{"formula": "copper gallium sulfide (Cu2GaS3)", "sg": "Cc, #9", "xc": "r2SCAN", "B_0 [GPa]": 85}
{"formula": "rock-salt nickel(II) oxide", "xc": "r²SCAN+U", "B_0 [GPa]": 213, "experiment": "bulk modulus 205 GPa (bunsenite, single crystal, 298 K, adiabatic)"}
{"formula": "B3ON2F", "sg": "Pnma", "xc": "r²SCAN+rVV10", "B_0 [GPa]": 52}
{"formula": "Mg1 Na1 P1 S1 Sn1", "sg": "P63mc, #186", "xc": "r²SCAN+rVV10", "B_0 [GPa]": 42}
{"formula": "copper germanate (CuGeO3)", "sg": "C2/m, #12", "xc": "r²SCAN+U", "B_0 [GPa]": 65, "experiment": "CuGeO3 (Pmma): bulk modulus 40 GPa"}
{"formula": "L12 yttrium trialuminide", "sg": "Pm-3m, #221", "xc": "LDA", "B_0 [GPa]": 86}
{"formula": "sodium tetratitanate (Na2Ti4O9)", "sg": "P-3c1, #165", "xc": "r2SCAN", "B_0 [GPa]": 112}
{"formula": "Cu2NiSn", "sg": "Pmmn", "xc": "r2SCAN", "B_0 [GPa]": 148}
{"formula": "RbMn6Ge2", "sg": "P4/mmm", "xc": "r2SCAN", "B_0 [GPa]": 30}
{"formula": "gold tin fluoride (AuSnF9)", "sg": "P-3, #147", "xc": "r²SCAN+rVV10", "B_0 [GPa]": 27}
{"formula": "Al2 N4 Si1 Zn1", "sg": "Cm, #8", "xc": "r2SCAN", "B_0 [GPa]": 213}
{"formula": "Ga2 Li6 S12 W1 Zn3", "sg": "P222, #16", "xc": "r2SCAN", "B_0 [GPa]": 40}
{"formula": "olivine-type Mg2SnS4", "xc": "r2SCAN", "B_0 [GPa]": 55}
{"formula": "potassium manganese selenide (KMn4Se8)", "sg": "R-3m, #166", "xc": "r2SCAN", "B_0 [GPa]": 40}
{"formula": "Os3 Re1 Sc2 Ta1 Zr1", "sg": "Pmm2, #25", "xc": "r2SCAN", "B_0 [GPa]": 217}
{"formula": "CsRh2In2", "sg": "P4/nmm", "xc": "r²SCAN+rVV10", "B_0 [GPa]": 23}
{"formula": "F1 Nd1 Ru1 Si1", "sg": "P4/nmm, #129", "xc": "r2SCAN", "B_0 [GPa]": 119}
{"formula": "sudburyite (PdSb)", "sg": "P63/mmc", "xc": "r2SCAN", "B_0 [GPa]": 115}
{"formula": "strontium zinc tin nitride (Sr5ZnSn2N2)", "sg": "P4/mmm, #123", "xc": "r2SCAN", "B_0 [GPa]": 48}
{"formula": "Mo3 O12 Sb2", "sg": "Pbcn, #60", "xc": "r2SCAN", "B_0 [GPa]": 17}
{"formula": "Co-Cu-Al compound CoCuAl2", "sg": "Fm-3m, #225", "xc": "r2SCAN", "B_0 [GPa]": 152}
{"formula": "lanthanum copper aluminum oxide (La4CuAl3O12)", "sg": "R-3c, #167", "xc": "r2SCAN", "B_0 [GPa]": 193}
{"formula": "Ti-Ru-Ga compound TiRu4Ga5", "sg": "Cmmm, #65", "xc": "r2SCAN", "B_0 [GPa]": 197}
{"formula": "AcSBr", "sg": "Pnma", "xc": "r²SCAN+rVV10", "B_0 [GPa]": 56}